compound; system; method; remark; thermochemical threshold energy at 0 K [eV]
the gas-phase dissociative ionization e⁻ + InH(OH2) → InH⁺ + H2O + 2 e⁻; -; r2SCAN-D4//ωB97X-D3(BJ); not checked against measurements; 8.19
reaction ZnCl(NC4H8)(g) + e⁻ → ZnCl⁺(g) + NC4H8(g) + 2e⁻; ligand: pyrrolidino; B2GP-PLYP-D3(BJ)//ωB97X-D3(BJ); not checked against measurements; 11.76
dissociative electron attachment to gas-phase WH2 yielding WH⁻ + H; -; PBE0-D3(BJ)//ωB97X-D3(BJ); not checked against measurements; 2.01
reaction Co(CO)(NO)(PH3)(g) + e⁻ → Co(CO)(NO)⁺(g) + PH3(g) + 2e⁻; -; B2GP-PLYP-D3(BJ)//ωB97X-D3(BJ); not checked against measurements; 8.45
dissociative electron attachment to gas-phase CF2=CH giving H⁻ + CF2C; parent molecule: 2,2-difluorovinyl radical; r2SCAN-D4//ωB97X-D3(BJ); not checked against measurements; 4.03
gas-phase ion-pair formation e⁻ + styrene → C8H7⁺ (SMILES [CH]=Cc1ccccc1) (rearranged) + H⁻ + e⁻; -; B2GP-PLYP-D3(BJ)//ωB97X-D3(BJ); not checked against measurements; 10.44
Mo(NH2) + F⁻ channel of DEA to gaseous MoF(NH2); -; PBE0-D3(BJ)//ωB97X-D3(BJ); "not checked against measurements; a structure keeps a stray imaginary mode"; 2.24
the gas-phase dissociative electron attachment e⁻ + CrO2Cl → CrOCl⁻ + O; -; ωB97M-V//ωB97X-D3(BJ); "not checked against measurements; unsure, as CCSD(T) disagrees; the double hybrid and the other functionals disagree"; 2.22
gas-phase electron-impact dissociative ionization VBr2 + e⁻ → Br⁺ + VBr + 2e⁻; -; r2SCAN-D4//ωB97X-D3(BJ); not checked against measurements; 15.94
gas-phase dissociative electron attachment e⁻ + GaH3(NCMe) → GaH2(NCMe)⁻ (as loosely held pieces) + H; NCMe: acetonitrile; r2SCAN-D4//ωB97X-D3(BJ); not checked against measurements; 2.34
gas-phase dissociative ionization e⁻ + Co(NH2)(chd) → Co(NH2) + chd⁺ + 2 e⁻; chd: 1,3-cyclohexadiene; ωB97M-V//ωB97X-D3(BJ); "not checked against measurements; a ground state's spin is unsure; spin-contaminated"; 9.63
gas-phase dissociative electron attachment e⁻ + SiH3(CH2SiMe3) → SiH2(CH2SiMe3)⁻ + H; -; ωB97M-V//ωB97X-D3(BJ); not checked against measurements; 2.56
reaction PFBr(g) + e⁻ → PBr⁺(g) + F(g) + 2e⁻; -; B2GP-PLYP-D3(BJ)//ωB97X-D3(BJ); not checked against measurements; 13.66
gas-phase dissociative ionization e⁻ + Htfac → CH3C(O)CHCCF3 + OH⁺ + 2 e⁻; parent molecule: trifluoroacetylacetone (enol); PBE0-D3(BJ)//ωB97X-D3(BJ); -; 18.09
the gas-phase dissociative electron attachment e⁻ + SnCl2I → SnCl2⁻ + I; -; ωB97M-V//ωB97X-D3(BJ); not checked against measurements; -0.91
gas-phase dissociative electron attachment e⁻ + (CF3CO)2O → CF3C(O)OCO⁻ (as loosely held pieces) + CF3; parent molecule: trifluoroacetic anhydride; B2GP-PLYP-D3(BJ)//ωB97X-D3(BJ); not checked against measurements; -0.51
the gas-phase dissociative ionization e⁻ + GeMe(NMe2) → Ge(NMe2) + CH3⁺ + 2 e⁻; -; CCSD(T)//ωB97X-D3(BJ); not checked against measurements; 12.53
the gas-phase ion-pair formation e⁻ + AsOF → AsO⁺ + F⁻ + e⁻; -; ωB97M-V//ωB97X-D3(BJ); not checked against measurements; 9.84
gas-phase dissociative ionization e⁻ + Rh(CO)(PMe3) → Rh(CO) + PMe3⁺ + 2 e⁻; -; ωB97M-V//ωB97X-D3(BJ); not checked against measurements; 9.50
gas-phase ion-pair formation e⁻ + Ir(iPr-amd)(CO)2 → Ir(iPr-amd)(CO)⁻ + CO⁺ + e⁻; iPr-amd: N,N'-diisopropylacetamidinato; B2GP-PLYP-D3(BJ)//ωB97X-D3(BJ); not checked against measurements; 15.74
the gas-phase ion-pair formation e⁻ + GaH3(NH3) → GaH2(NH3)⁺ + H⁻ + e⁻; -; CCSD(T)//ωB97X-D3(BJ); not checked against measurements; 8.43
gas-phase dissociative ionization e⁻ + InMe2I → InMe2⁺ + I + 2 e⁻; -; ωB97M-V//ωB97X-D3(BJ); not checked against measurements; 8.95
gas-phase dissociative ionization e⁻ + ZnEt2(SMe2) → ZnEt2⁺ + Me2S + 2 e⁻; -; B2GP-PLYP-D3(BJ)//ωB97X-D3(BJ); not checked against measurements; 8.39
the gas-phase dissociative ionization e⁻ + IrOI2 → IrOI + I⁺ + 2 e⁻; -; r2SCAN-D4//ωB97X-D3(BJ); "not checked against measurements; includes a large, rough spin-orbit shift; a ground state's spin is unsure"; 12.90
the gas-phase dissociative electron attachment e⁻ + Ru(Me-amd)2(CO)2 → Ru(Me-amd)(CO)2 + Me-amd⁻; Me-amd: N,N'-dimethylacetamidinato; r2SCAN-D4//ωB97X-D3(BJ); not checked against measurements; 1.44
gas-phase electron-impact dissociative ionization AsO(OH) + e⁻ → O⁺ + As(OH) + 2e⁻; -; PBE0-D3(BJ)//ωB97X-D3(BJ); not checked against measurements; 19.23
reaction Ni(CO)2(PF3)(g) + e⁻ → Ni(CO)(PF3)⁺(g) + CO(g) + 2e⁻; -; r2SCAN-D4//ωB97X-D3(BJ); "not checked against measurements; the double hybrid and the other functionals disagree"; 9.93
gas-phase dissociative ionization e⁻ + Co(CO)(NO)(SMe2) → Co(CO)(SMe2)⁺ + NO + 2 e⁻; -; ωB97M-V//ωB97X-D3(BJ); "not checked against measurements; spin-contaminated"; 7.33
the gas-phase dissociative ionization e⁻ + YMe2(OH) → YMe2 + OH⁺ + 2 e⁻; -; r2SCAN-D4//ωB97X-D3(BJ); not checked against measurements; 18.23
CH2Cl + I⁻ channel of DEA to gaseous CH2ClI; -; CCSD(T)//ωB97X-D3(BJ); not checked against measurements; -0.88
dissociative electron attachment to gas-phase GeOCl2 yielding GeCl2⁻ + O; -; r2SCAN-D4//ωB97X-D3(BJ); not checked against measurements; 1.92
gas-phase dissociative ionization e⁻ + InMe2(SMe) → InMe(SMe)⁺ + CH3 + 2 e⁻; -; B2GP-PLYP-D3(BJ)//ωB97X-D3(BJ); not checked against measurements; 8.87